PET-MAD-S 1.6 (machine-learned potential) gives N₃NbTa₂ (Imm2, #44) (uniaxially strained by -2.25% along [010]) a mean atomic volume of 10.6 Å3/atom. RPBE gives CuAu-I-type MnPt a DOS near E_F (about ±0.4 eV) of 0.501 states/eV per atom and a maximum local spin moment of 3.659 μB. In experiments on it, the ordered moment is 4.3 μB (for Mn, neutron diffraction).